{"formula": "orthorhombic bismuth trifluoride", "case": "(010)-oriented surface, thickness t = 3.6 Å", "xc": "DFT-PBEsol", "mean distance to the nearest neighbour [Å]": 2.179, "distance between the film's outermost nuclei [Å]": 2.744, "shortest distance between two atoms [Å]": 2.175}
{"formula": "TlNi2S2", "sg": "#139", "case": "(101)-oriented surface, thickness t = 3.6 Å", "xc": "DFT-PBEsol", "mean distance to the nearest neighbour [Å]": 2.302, "distance between the film's outermost nuclei [Å]": 2.484, "shortest distance between two atoms [Å]": 2.074}